La$_2$O$_6$W [Pmn2$_1$, #31], -0.75% equibiaxial strain in (001) by DFT (r2SCAN) -> m$_e$* 1.50 m₀
YScAl2N4 [I-4m2] by hybrid DFT (HSE06) (remark: doubtful) -> m$_e$* 0.36 m₀
zirconium molybdate (ZrMo$_2$O$_8$) [P-3m1, #164], uniaxial strain ∥ [11-20]: -2% by rev-vdW-DF2 (remark: doubtful) -> m$_e$* 0.87 m₀
C$_2$N$_2$S$_2$Se [Pnma, #62] by HSE06+D3(BJ) -> m$_e$* 0.78 m₀
C$_4$F$_6$ [R-3m, #166], P = 6 GPa by rVV10 (remark: doubtful) -> m$_e$* 2.91 m₀
PbSe$_3$SnZn [P2$_1$/m, #11] by DFT (r2SCAN) -> m$_e$* 0.27 m₀
Ag$_2$CdS$_3$SiTe [Cm, #8] by hybrid DFT (HSE06) -> m$_e$* 0.19 m₀
C$_2$H$_6$S$_2$ [P2$_1$2$_1$2$_1$, #19], strained +1.5% in shear between [100] and [010] by r2SCAN+D3(BJ) -> m$_e$* 1.39 m₀
AlKSe$_2$ [I4/mcm, #140], +2.4% equibiaxial strain in (001) by revTPSS -> m$_e$* 0.23 m₀
Ag$_2$BaMgO$_8$V$_2$ [P-3, #147] by TM -> m$_e$* 0.73 m₀
Al$_2$Ga$_3$In$_2$P$_7$ [R3m, #160], uniaxial strain ∥ [1-100]: -0.75% by DFT (PBEsol) -> m$_e$* 0.37 m₀
C$_{10}$H$_4$N$_2$S$_2$ [P2$_1$/c, #14], (010) plane strained biaxially by +3%, remaining dimensions unchanged by rVV10 -> m$_e$* 2.66 m₀
ordered Mg$_{0.125}$Zn$_{0.875}$Te [I-42m, #121] by DFT (r2SCAN) -> m$_e$* 0.12 m₀
RhC$_6$N$_6$H$_3$ [P-31m, #162] by DFT (r2SCAN) (remark: doubtful) -> m$_e$* 1.97 m₀
C$_6$H$_2$B$_2$Cl$_2$O$_4$ [P-1, #2], P = 4 GPa by PBEsol+D3(BJ) -> m$_e$* 1.28 m₀
Br$_3$KYb [Pm-3m, #221], +0.75% equibiaxial strain in (111) by DFT (PBEsol) -> m$_e$* 0.36 m₀
AuInMg$_2$S$_4$ [I-42m, #121], (001) plane strained biaxially by +3%, remaining dimensions unchanged by hybrid DFT (HSE06) -> m$_e$* 0.20 m₀
lanthanum hafnate (La$_2$Hf$_2$O$_7$) [P2$_1$, #4], in the unit cell of La$_2$Ti$_2$O$_7$ by DFT (r2SCAN) -> m$_e$* 2.31 m₀
Cd$_8$Mg$_2$S$_6$Se$_3$Te [Pm, #6], P = 6 GPa by TASK -> m$_e$* 0.22 m₀
CaMnF6 [Fm-3m] by vdW-DF-C09 (remark: doubtful) -> m$_e$* 4.71 m₀
Cs$_2$HKO$_8$Te$_2$ [C2/m, #12] by hybrid DFT (HSE06) -> m$_e$* 0.58 m₀
SrHgS2O8 [R-3] by WC -> m$_e$* 0.88 m₀
Na$_2$Sb$_2$Se$_3$Te [P1, #1] by DFT (r2SCAN) -> m$_e$* 0.25 m₀
C4H5N3Se [P-1] by GLLB-SC -> m$_e$* 2.50 m₀
RbIBr2 [R-3m], -1.2% uniaxial strain along [0001] by DFT (LDA) -> m$_e$* 0.79 m₀
C$_2$H$_4$N$_2$NiSe$_4$ [P2$_1$/c, #14] by HISS -> m$_e$* 1.85 m₀
Hg$_6$S$_3$Se$_2$Te, two-dimensional structure, biaxial strain ε$_∥$ = +1.6% by DFT (r2SCAN) -> m$_e$* 0.24 m₀
alpha-tellurium dioxide, +1% equibiaxial strain in (001) by DFT (PBEsol) -> m$_e$* 0.83 m₀
CaCl$_4$Pb [C2/m, #12] by r2SCAN-L -> m$_e$* 1.01 m₀
Au$_2$BiCs$_4$P [Amm2, #38] by WC -> m$_e$* 0.27 m₀
GaFeTa2O8 [Cm] by DFT (PBEsol) (remark: doubtful) -> m$_e$* 5.72 m₀
F$_7$PPb [P-1, #2] by rVV10 -> m$_e$* 1.14 m₀